[r2SCAN+rVV10] F/SiO2(0001) (α-quartz, F coverage 9.7 nm⁻²), etch step (*O)SiF3 + HF(g) + HF(g) → *OH + HF(g) + SiF4(g) (HF breaking the last Si-O back bond, with a second HF as the proton's relay; once the site has reacted with 1 HF), 1.44 nm² supercell (remark: a lower adsorbed state, with the proton already passed, may exist; the saddle covers only a later part of the step): barrier ZPE correction (referenced to the adsorbed initial state) = 0.01 eV
[r2SCAN+rVV10] AlN(10-10) surface terminated by one NH2 per top-layer Al and one H per top-layer N, reaction N-H* + AlBr3 → N-AlBr2* + HBr (first ligand exchange), surface cell area 0.93 nm²: zero-point vibrational contribution to the activation energy out of the adsorbed precursor state = -0.01 eV, zero-point energy correction to the transition-state energy relative to the separated reactants = 0.05 eV, ΔZPE_ads before reaction = 0.05 eV, difference in zero-point energy between the separated products and the separated reactants (products minus reactants) = -0.14 eV
[r2SCAN+rVV10] (2×1)-reconstructed Si(001) slab with the remaining surface sites capped by Cl atoms, reaction Si3H8(g) → SiH(SiH3)2* + H* (dissociative adsorption) at the two atoms of one dimer (bare Si and bare Si), 2.36 nm² surface cell: ZPVE correction to ΔE‡ referenced to the adsorbed reactants = -0.04 eV, zero-point energy correction to the transition-state energy relative to the separated reactants = 0.00 eV, ZPE correction to E_ads (before reaction) = 0.04 eV, zero-point correction to the reaction energy (from the separated reactants to the product) = 0.07 eV
[r2SCAN+rVV10] unpassivated TiN(100) surface, reaction Si2Cl6 → SiCl3* + SiCl3* (dissociative adsorption; SiCl3 = trichlorosilyl), surface cell area 1.16 nm²: zero-point vibrational contribution to the activation energy out of the adsorbed precursor state = -0.02 eV, zero-point energy correction to the transition-state energy relative to the separated reactants = -0.06 eV, ΔZPE_ads before reaction = -0.05 eV, change in the product's energy relative to the separated reactants on including ZPE = -0.03 eV
[r2SCAN+rVV10] bare GaN(11-20), reaction GeH4(g) → GeH3* + H* (dissociative adsorption; GeH3 goes to the Ga atom and H to the N atom) at two bonded surface atoms (bare Ga and bare N), 1.14 nm² surface cell: ZPVE correction to ΔE‡ referenced to the adsorbed reactants = -0.08 eV, zero-point energy correction to the transition-state energy relative to the separated reactants = -0.05 eV, ZPE correction to E_ads (before reaction) = 0.03 eV, zero-point correction to the reaction energy (from the separated reactants to the product) = 0.12 eV
[r2SCAN+rVV10] slab of Ge(111) whose top-layer atoms are each capped with one H, etch step (*Ge)GeI3 → *GeI + GeI2(g) (GeI2 leaving), 1.25 nm² supercell: zero-point correction to the activation barrier = -0.02 eV, zero-point correction to the reaction energy (to the separated products) = -0.03 eV
[r2SCAN+rVV10] Pt(111) at zero adsorbate coverage, etch step CH3F(g) → CH3 (on 1 Pt) + F (on 1 Pt) (CH3F breaking its C-F bond), surface unit cell of 1.07 nm² (remark: its electronic state is in doubt): ZPE correction to Ea (from the adsorbed state) = -0.10 eV, zero-point energy correction to the transition-state energy, relative to the separated reactants = -0.09 eV, zero-point energy correction to the pre-reaction adsorption energy = 0.01 eV, zero-point correction to ΔEr, infinitely separated reactants to product = -0.05 eV
[r2SCAN+rVV10] β-Si3N4(0001) slab capped with 6.0 NH2/nm² and 6.0 NH/nm², etch step (*N)2(*NH)Si(OCH3) + HF(g) → (*N)2SiF(OCH3)···*NH2 (HF adding across the Si-N back bond (to *NH)), 1.50 nm² supercell: barrier ZPE correction (referenced to the adsorbed initial state) = 0.05 eV, ZPE correction to the transition-state energy relative to the separated reactants = 0.10 eV, ZPE correction to E_ads (before reaction) = 0.05 eV, zero-point term in the energy of reaction, referenced to the separated reactants = 0.14 eV
[r2SCAN+rVV10] fluorinated α-Al2O3(0001), with 15.3 F per nm², ligand transfer F* + SiHCl(CH3)2 → H* + SiFCl(CH3)2, which hands H to a top Al atom (originally bonded to 3 O and 3 F), 1.37 nm² cell: ZPE correction to Ea (from the adsorbed state) = -0.02 eV, zero-point energy correction to the transition-state energy, relative to the separated reactants = -0.02 eV, zero-point energy correction to the pre-reaction adsorption energy = 0 eV, reaction ZPE change, ΔZPE_rxn (separated products minus separated reactants) = 0.01 eV
[r2SCAN+rVV10] fluorinated wurtzite ZnO(10-10) with 11.9 F/nm², ligand transfer F* + HBr → Br* + HF, which hands Br to a top Zn atom (originally bonded to 4 F and 1 O), surface unit cell of 1.34 nm² (remark: the saddle covers only a later part of the step; the surface is metastable, as it has a lower form): ZPE correction to Ea (from the adsorbed state) = 0.06 eV, zero-point energy correction to the transition-state energy, relative to the separated reactants = 0.11 eV
[r2SCAN+rVV10] chlorine-passivated silicon (001) surface with 2×1 periodicity, reaction AsH3(g) + Cl* → AsH2* + HCl(g) (exchange with a surface group; the two bonds swap partners) at a surface Ge atom next to Ge, surface cell area 2.36 nm²: zero-point vibrational contribution to the activation energy out of the adsorbed precursor state = -0.02 eV, zero-point energy correction to the transition-state energy relative to the separated reactants = -0.01 eV, ΔZPE_ads before reaction = 0.01 eV, difference in zero-point energy between the separated products and the separated reactants (products minus reactants) = 0.00 eV
[r2SCAN+rVV10] hydroxylated bixbyite In2O3(111) with 3.4 bridging OH/nm², reaction O-H* + SiMe3(NMe2) → O-SiMe3* + HNMe2 (first ligand exchange), surface cell area 1.78 nm² (remark: the saddle may be that of another motion): zero-point vibrational contribution to the activation energy out of the adsorbed precursor state = 0.08 eV, zero-point energy correction to the transition-state energy relative to the separated reactants = 0.08 eV
[r2SCAN+rVV10] NiAl(110) with 4.3 Cl per nm² on the terrace, etch step *AlCl + *Cl → AlCl2(g) (the Al is an adatom, and takes Cl from the terrace), surface unit cell of 0.92 nm²: ΔZPE‡ = -0.01 eV
[r2SCAN+rVV10] Ag(111) with 3.5 Br per nm² on its terrace, etch step *AgBr + *Br → AgBr2(g) (the Ag is an adatom, and takes Br from the terrace), 1.15 nm² cell (remark: another form of the site takes a further ligand with no barrier): ΔZPE‡ = -0.01 eV
[r2SCAN+rVV10] H-covered Si(001)-2×1, with one As atom as the first atom's partner in its dimer, reaction H* + H* → H2(g) (recombinative desorption) at neighbouring atoms of two dimers in one row (Si-H and Si-H), no H on As, 2.36 nm² cell: zero-point energy difference between transition state and initial state = -0.10 eV, change in the reaction energy on including ZPE, with the products fully separated = -0.16 eV
[r2SCAN+rVV10] amorphous HfO2 with an OH coverage of 6.7 nm⁻², etch step *Hf + *OH + HF(g) + H2O(g) → *Hf-F + H2O(g) + H2O(g) (HF turning OH into H2O, with H2O as the proton's relay), surface unit cell of 1.19 nm² (remark: one patch of a glass that a learned potential made): ZPE correction to Ea (from the adsorbed state) = -0.06 eV, zero-point energy correction to the transition-state energy, relative to the separated reactants = 0.10 eV, ΔZPE for co-adsorbing both reactant molecules prior to reaction = 0.16 eV, reaction ZPE change, ΔZPE_rxn (separated products minus separated reactants) = 0.00 eV
[r2SCAN+rVV10] hydroxylated monoclinic ZrO2(-111) surface with a bridging OH density of 4.5 nm⁻², reaction O-H* + O-Hf(NMe2)3* → (O)2Hf(NMe2)2* + HNMe2 (later ligand exchange; following O-H* + Hf(NMe2)4 → O-Hf(NMe2)3* + HNMe2; the grafted Hf is bonded to two O of the surface), surface cell area 1.33 nm²: zero-point energy difference between transition state and initial state = -0.12 eV
[r2SCAN+rVV10] Ru(0001) with a terrace Cl coverage of 4.0 nm⁻², etch step *RuCl + *Cl → RuCl2(g) (the Ru is an adatom, and takes Cl from the terrace), surface unit cell of 1.01 nm²: ΔZPE‡ = -0.01 eV
[r2SCAN+rVV10] clean Si(001)-(2×1) with one Sb atom in the nearest equivalent top-layer site not bonded to the reaction site, reaction Si2H6(g) → Si2H5* + H* (dissociative adsorption) at the two atoms of one dimer (bare Si and bare Si), surface cell area 2.36 nm²: zero-point vibrational contribution to the activation energy out of the adsorbed precursor state = -0.02 eV, zero-point energy correction to the transition-state energy relative to the separated reactants = 0.00 eV, ΔZPE_ads before reaction = 0.02 eV, change in the product's energy relative to the separated reactants on including ZPE = 0.04 eV
[r2SCAN+rVV10] amorphous InGaZnO4 with 6.9 OH per nm², reaction O-Si(SiCl3)Cl2* + H2O → O-Si(SiCl3)Cl(OH)* + HCl (co-reactant's ligand exchange; following O-H* + Si2Cl6 → O-Si(SiCl3)Cl2* + HCl; the grafted Si is bonded to one O of the surface; SiCl3 = trichlorosilyl), 1.16 nm² cell (remark: one patch of a glass that a learned potential made): zero-point correction to the activation barrier (from an intermediate) = -0.04 eV, zero-point energy correction to the transition-state energy relative to the separated reactants = 0.08 eV, ΔZPE_ads before reaction = 0.12 eV, difference in zero-point energy between the separated products and the separated reactants (products minus reactants) = -0.05 eV
[r2SCAN+rVV10] clean GaAs(110), reaction P (adatom) + As (top layer) → P (top layer) + As (adatom) (an adatom's exchange into the top layer), 1.35 nm² cell: zero-point energy difference between transition state and initial state = -0.01 eV, change in zero-point energy on reaction = 0.01 eV
[r2SCAN+rVV10] 4H-SiC(000-1) with H on all other sites, reaction C2H4(g) → C2H4* (addition to dangling bonds; one C atom bonds to each site) at two neighbouring top atoms (bare C and bare C), surface cell area 0.98 nm² (remark: a structure isn't fully relaxed; its electronic state is in doubt): zero-point vibrational contribution to the activation energy out of the adsorbed precursor state = 0.02 eV, ΔZPE_ads before reaction = 0.02 eV
[r2SCAN+rVV10] clean GaAs(001) with the c(4×4)β reconstruction, reaction SiH4(g) → SiH3* + H* (dissociative adsorption) at the two atoms of one dimer (bare As and bare As), central member of a block of dimers, supercell area 1.28 nm²: zero-point vibrational contribution to the activation energy out of the adsorbed precursor state = -0.07 eV, zero-point energy correction to the transition-state energy relative to the separated reactants = -0.04 eV, ΔZPE_ads before reaction = 0.03 eV
[r2SCAN+rVV10] Re(0001) with 1.0 O per nm² on its terrace, etch step *ReO + *O → ReO2(g) (the Re is an adatom, and takes O from the terrace), 1.05 nm² cell: ΔZPE‡ = -0.02 eV